Calculated properties

cubic Te2 Th1 (space group Fm-3m, no. 225)
functional: HSE06 hybrid DFT
electronic permittivity: 10.19
lowest optical vibration at Γ: 109 cm⁻¹
highest vibration at Γ, with the longitudinal shift: 154 cm⁻¹